Simulation summary

formula, symmetry, case, theory, remark, formation energy E_f [eV]
trigonal HfNbS4, P-3m1, "neutral sulfur-site vacancy (VS) (next to 3 Hf), 24-atom cell, from the pure elements", PBE+D3(BJ), -, 3.96
B1 indium mononitride, -, "neutral indium-site vacancy (VIn), 32-atom cell, N-rich", PET-OMat-S (machine-learned potential), -, 3.70
hexagonal SrMg4Ti, P-6m2, "neutral magnesium on the titanium site (MgTi), 36-atom cell, from the pure elements", LDA, -, -0.86
Hf4C3N, Pm-3m, "neutral O interstitial, 32-atom cell, from the pure elements", PBEsol, -, 0.65
CoAuSi4, C2/m, "neutral Si-on-Au antisite, under -0.8% of biaxial strain in the (10-10) plane (on the ordered crystal's own axes), 24-atom cell, from the pure elements", PBEsol, doubtful: it includes the strain energy of another functional's geometry, 0.42
monoclinic silver diphosphide (AgP2), P2_1/c, "neutral phosphorus-site vacancy (VP) (5-fold site), 24-atom cell, P-rich", PBE+D3, doubtful: it includes the strain energy of another functional's geometry, 1.92
orthorhombic ordered CdS0.875Se0.125, Cmmm, "neutral sulfur-site vacancy (VS) (site 3 of 3), 32-atom cell, from the pure elements", LDA, doubtful: it includes the strain energy of another functional's geometry, 2.40
cubic ZrCo2, Fd-3m, "neutral zirconium-site vacancy (VZr), 24-atom cell, Zr-rich", SevenNet-l3i5 (machine-learned potential), -, 1.66
tetragonal ordered Mg0.5Zn0.5O, P-4m2, "neutral magnesium-site vacancy (VMg), 32-atom cell, from the pure elements", PBE, -, 8.05
cubic Si4GeC3, P-43m, "neutral germanium-site vacancy (VGe), 32-atom cell, from the pure elements", RPBE, doubtful: it includes the strain energy of another functional's geometry, 0.28
MnRh2Ti, Fm-3m, "neutral Rh vacancy, 32-atom cell, from the pure elements", r2SCAN, doubtful: it includes the strain energy of another functional's geometry, 2.12
Hf3S4Se2, -, "neutral S-on-Se antisite (site 1 of 2) in a sheet, 27-atom cell, from the pure elements", PBE, -, -0.36